Calculated properties

Within PBE, a neutral Ge vacancy (site 3 of 3) in Sn4SiGe3 [Pm] (32-atom cell, from the pure elements) (remark: doubtful: it includes the strain energy of another functional's geometry) is found to have a defect formation enthalpy ΔH_f of 1.21 eV.
The neutral Tl_{i} defect in thallium titanium selenide (TlTi5Se8) [C2/m, no. 12] (28-atom simulation cell, with respect to the elemental phases) was studied in r2SCAN (remark: doubtful: it includes the strain energy of another functional's geometry), where its defect formation enthalpy ΔH_f equals 1.63 eV.
Within MACE-MPA-0 (machine-learned potential), the neutral Vac_{C} defect (site 3 of 4) in zirconium tantalum carbide (ZrTa7C8) [I4/mmm, no. 139] (32-atom simulation cell, with respect to the elemental phases) is found to have a defect formation enthalpy ΔH_f of 0.53 eV.
Within AM05, the neutral O_{i} defect in rutile RhO2 (supercell of 24 atoms, under oxygen-rich conditions) (remark: doubtful: it includes the strain energy of another functional's geometry) is found to have a defect formation enthalpy ΔH_f of 3.07 eV.
The neutral Vac_{Pd} defect (site 1 of 3) in tetragonal PdS (supercell of 32 atoms, under palladium-rich conditions) was studied in PBE, where its defect formation enthalpy ΔH_f equals 2.23 eV.
Within SevenNet-0 (machine-learned potential), a neutral Au-on-Al antisite in Li2AuAlAs2 [R3m] (24-atom cell, from the pure elements) is found to have a defect formation enthalpy ΔH_f of 0.21 eV.
The neutral Vac_{Ni} defect (site 1 of 2) in intermetallic Ti6Ni7Ga16 [Fm-3m, no. 225] (29-atom simulation cell, with respect to the elemental phases) was studied in MACE-MPA-0 (machine-learned potential), where its defect formation enthalpy ΔH_f equals 0.84 eV.
The neutral Vac_{Na} defect (14-fold site) in sodium platinum boride (NaPt3B) [P6/mmm, no. 191] (30-atom simulation cell, with respect to the elemental phases) was studied in PBE (remark: doubtful: it includes the strain energy of another functional's geometry), where its defect formation enthalpy ΔH_f equals 1.37 eV.
The neutral Vac_{Se} defect (site 1 of 2) in Pt3S2Se4 [C2/m, no. 12] (27-atom simulation cell, with respect to the elemental phases) was studied in PBE+D3(BJ), where its defect formation enthalpy ΔH_f equals 2.01 eV.
The neutral Zn_{Mg} defect (site 2 of 2) in magnesium cadmium zinc oxide (MgCdZnO3) [P3m1, no. 156] (36-atom simulation cell, with respect to the elemental phases) was studied in PBEsol, where its defect formation enthalpy ΔH_f equals 2.41 eV.
Within rev-vdW-DF2, the neutral Vac_{Se} defect (site 1 of 4) in MoSeTe [P3m1, no. 156] (36-atom simulation cell, with respect to the elemental phases) is found to have a defect formation enthalpy ΔH_f of 3.15 eV.
Within SevenNet-l3i5 (machine-learned potential), the neutral Vac_{C} defect in zirconium tungsten aluminum carbide (ZrWAlC) [P-6m2, no. 187] (32-atom simulation cell, with respect to the elemental phases) is found to have a defect formation enthalpy ΔH_f of 1.31 eV.